Computed values

AlRhO3 (R3c) was studied in DFT (r2SCAN), where its formation energy per atom equals -2.07 eV per atom.
Within r2SCAN+rVV10, Ac3CuSiSe7 (P63) is found to have a formation energy per atom of -1.73 eV per atom.